The reaction SnCl4 → SnCl3* + Cl* (opening one of the surface's Si-Si bonds) on H/Si(100)-(2×1) at one H per dimer atom (simulation cell cross-section 1.18 nm²) was studied in optB88-vdW//r²SCAN+rVV10 (remark: not checked against measurements; other bonds change too), where its reaction energy to the adsorbed products, relative to the separated reactants equals -1.15 eV.
GaAs (space group F4̄3m, cubic) (compressive loading in the [110] direction, uniaxial stress state) was studied in r2SCAN, where its [001] lateral strain at a longitudinal compressive strain of 0.8% equals 0.3 %, its [001] lateral strain at a longitudinal compressive strain of 2% equals 0.8 %, its [001] lateral strain at a longitudinal compressive strain of 4% equals 1.7 %, its [001] lateral strain at a longitudinal compressive strain of 6% equals 2.5 %, its [001] lateral strain at a longitudinal compressive strain of 8% equals 3.2 % and its [001] lateral strain at a longitudinal compressive strain of 10% equals 4.0 %.
An O atom (bonded to 2 Ga and 1 Zn; 3.63 Å from the defect) at interstitial H (charge -1; as a hydroxyl; nearest metals Ga at 2.2 Å, Ga at 2.3 Å, Ga at 2.6 Å, Zn at 2.7 Å and Ga at 2.8 Å) in amorphous InGaZnO4 (cooled at 270 K/ps) was studied in r2SCAN (remark: not checked against measurements; a learned potential made the glass; metals trap two of the electrons, and in HSE06 such forms are almost never as stable as charge +1; includes a lasting rearrangement of the glass; without the cell's charged background, about 0.2 eV higher per unit of positive charge; with the core hole its sign may differ), where its initial-state ΔBE(O 1s) vs. the O mean in the defect-free film equals 0.12 eV and its initial-state ΔBE(O 1s) vs. the same atom without the defect equals 0.36 eV.
Within HSE06 on r²SCAN geometries, an O atom (bonded to 2 In and 2 Ga; 3.83 Å from the defect) at interstitial H (charge -1; as H on metal; nearest metals In at 1.8 Å, In at 2.2 Å, In at 2.5 Å, In at 3.0 Å and In at 3.1 Å) in amorphous In-Ga oxide (In:Ga = 3:1) (remark: such values missed their lab check; a learned potential made the glass; usually not the lowest form at this charge; the sign means little, as η is near 1) is found to have a ¹⁷O quadrupolar coupling constant C_Q of -3.16 MHz.
Within LAK on r²SCAN geometries, an O atom (bonded to 1 In and 2 Ga; 2.48 Å from the defect) at an O vacancy (charge +2; the missing O was bonded to 1 In, 1 Ga and 1 Zn; nearest metals In at 2.4 Å, Zn at 2.4 Å, Ga at 3.2 Å, Ga at 3.3 Å and In at 3.4 Å) in amorphous In-Ga-Zn-O (In:Ga:Zn = 1:3:2) (remark: such values missed their lab check; a learned potential made the glass; includes a lasting rearrangement of the glass) is found to have a ¹⁷O quadrupolar coupling constant C_Q of 6.43 MHz.
Within scalar-relativistic MP2, the isolated neutral Li–Ge diatomic system (lowest-lying state found, classical elastic scattering, repulsive part of the interaction, vs. relative kinetic energy) (remark: not checked against measurements) is found to have a diffusion cross section at 100 eV of 1.67 Å², a diffusion cross section at 300 eV of 0.852 Å², a diffusion cross section at 1000 eV of 0.335 Å² and a diffusion cross section at 3000 eV of 0.127 Å².
Within r2SCAN, Hᵢ-Hᵢ in C-type Y₂O₃ (most stable configuration of each charge state) (remark: the pair may not be bound; not checked against measurements) is found to have an ε(0/2+) − Ev of 2.33 eV, a pressure coefficient of the (+2/0) transition level relative to the valence band maximum of -2 meV/GPa and a pressure coefficient of EC − ε(+2/0) of 29 meV/GPa.
Sn on Si's site in alpha-quartz SiO2 (space group P3221) (net spin 0 μB at charge 0 and 1 μB at charge -1) was studied in HISS (remark: the same atoms are lower as another defect; one vibration describes it poorly; such values missed their lab check), where its Huang–Rhys factor S for relaxation in charge state 0 from the geometry of charge state -1 equals 93, its effective vibrational energy ħΩ of the charge 0 state along the 0/-1 configuration coordinate equals 22 meV, its Huang–Rhys factor S for relaxation in charge state -1 from the geometry of charge state 0 equals 55, its effective vibrational energy ħΩ of the charge -1 state along the 0/-1 configuration coordinate equals 27 meV and its 0 K emission peak width (FWHM) for capture of a VBM hole by the -1 charge state equals 0.65 eV.